Simulation summary

1. Ga4Se3Te3, 2D slab, at the lattice parameters of Sb4Se3Te3: DFT (PBE) (remark: doubtful: the gap is so narrow that the bands may be inverted) directional harmonic mean hole mass ⟨1/m_h*⟩⁻¹ 0.436 m₀
2. trigonal InGaAlP3 in P3m1: DFT (PBEsol) directional harmonic mean hole mass ⟨1/m_h*⟩⁻¹ 0.228 m₀
3. monoclinic ZnN4H8Br2 in C2/m, (001) plane strained biaxially by +2%, remaining dimensions unchanged: DFT (r2SCAN) (remark: doubtful) directional harmonic mean hole mass ⟨1/m_h*⟩⁻¹ 1.456 m₀
4. rhombohedral In3GaO6 in R3: DFT (PBE) (remark: doubtful) directional harmonic mean hole mass ⟨1/m_h*⟩⁻¹ 1.752 m₀
5. tetragonal Ga3PAs2 in I-4m2: DFT (PBEsol) directional harmonic mean hole mass ⟨1/m_h*⟩⁻¹ 0.119 m₀
6. TlI, 2D slab, ε_biax = +1% in plane: WC directional harmonic mean hole mass ⟨1/m_h*⟩⁻¹ 0.363 m₀
7. trigonal Ga2AlPAs2 in P3m1: DFT (PBE) directional harmonic mean hole mass ⟨1/m_h*⟩⁻¹ 0.129 m₀
8. rhombohedral InGa2AlO6 in R3, biaxial ε_∥ = +2.4%, (0001) plane: DFT (PBEsol) (remark: doubtful) directional harmonic mean hole mass ⟨1/m_h*⟩⁻¹ 1.713 m₀
9. matlockite-type SrFCl in P4/nmm, -2.4% biaxial strain in the (001) plane: DFT (PBE) (remark: doubtful) directional harmonic mean hole mass ⟨1/m_h*⟩⁻¹ 1.612 m₀
10. InSi2VO8 in I-4m2: RPBE directional harmonic mean hole mass ⟨1/m_h*⟩⁻¹ 2.405 m₀
11. CuBS2 in I-42d, +1.2% biaxial strain in the (001) plane: DFT (PBEsol) directional harmonic mean hole mass ⟨1/m_h*⟩⁻¹ 0.603 m₀, energy relative to the unstrained structure 2.118 meV per atom, mean in-plane stress σ_∥ (positive = tensile) 2.092 GPa
12. AlAs, uniaxial strain ε = -1.5% along [111]: RPBE directional harmonic mean hole mass ⟨1/m_h*⟩⁻¹ 0.247 m₀